wurtzite GaN, Ru incorporated on the Ga sublattice (Ru_Ga), charge -1, spin 2, about Cs symmetry, nucleus: Ga with 4 N at 1.90 to 1.97 Å, 3.16 Å from the atom with the most spin, mean of 2 alike / DD-PBE0 on HSE06 geometries (remark: the ground state is unsure) / ⁶⁹Ga quadrupole coupling constant -12.6 MHz / integrated spin magnetization in the atom's Voronoi volume 0.011 electrons